DFT results

According to r2SCAN, monoclinic cesium gallium oxide CsGaO2 in C2/c, no. 15 has a magnetic moment of 0.0 μB/atom.
According to r²SCAN, of the electrons alone, at long wavelengths, orthorhombic potassium barium vanadium sulfide K4BaV2S8 in Ibam, no. 72 has an optical birefringence of 0.071 and an index of refraction of 2.112.
At the r2SCAN level, tetragonal magnesium copper germanide Mg5Cu2Ge in I4/mcm, no. 140 shows an enthalpy of formation of -0.1 eV per atom.
According to r2SCAN, monoclinic praseodymium gallium oxide Pr3Ga5O12 in Pm, no. 6 has a ρ of 6.85 g/cm3 and a signed distance to the hull of all other phases (positive above) of 83 meV atom⁻¹. When Pr3Ga5O12 (garnet, Ia-3d) is measured, the density is 6.4 g/cm³.